Q: What does r2SCAN give for Hf4SeS (P-6m2)?
A: The elastic constant (C11) is 202 GPa, the elastic constant (C12) is 84.3 GPa, the elastic constant (C13) is 86.1 GPa, the elastic constant (C33) is 280 GPa and the elastic constant (C44) is 101 GPa.